DFT results

Within DFT (r2SCAN), Al4ZnFe15 in P4/mmm is found to have a formation energy of -0.14 eV atom⁻¹.
Cs3I2F in Cmcm was studied in r2SCAN+rVV10, where its mean Bader charge on cesium atoms equals 0.83 e, its mean Bader charge on iodine atoms equals -0.81 e and its mean Bader charge on fluorine atoms equals -0.88 e.
Within r2SCAN shifted to the HSE06 gap, ZnAg2Rb3F9 in P-3m1 is found to have a real part of the refractive index at 589 nm with the electric field perpendicular to c of 0.18 and a refractive index n in the crystallographic c direction at λ = 589 nm of 0.53.
Within r2SCAN+U+rVV10 shifted to the HSE06 gap, C6H10CoO6 in C2/c is found to have an energy at which direct absorption first reaches 1 per micrometre of 3.66 eV, a calculated onset energy in excess of the band gap E_g of 0.02 eV, an energy at which direct absorption first reaches 10 per micrometre of 3.70 eV, an α_dir(589 nm) of 0.00 per μm and a photovoltaic efficiency limit of a 0.5 μm film from direct optical transitions of 0.7 %.